Calculated properties

With PBEsol, we obtain for the (110) facet of ytterbium dihydride (#62) (slab thickness = 8.9 Å) a distance between the film's outermost nuclei of 8.695 Å and a shortest distance between two atoms of 2.127 Å.
Calculations on a sheet of hexagonal gallium telluride (#194) (1L nanosheet) with rev-vdW-DF2 yield an ionization energy of 5.51 eV. Experimentally, GaTe (C2/m) has an ionisation energy of 4.95 eV.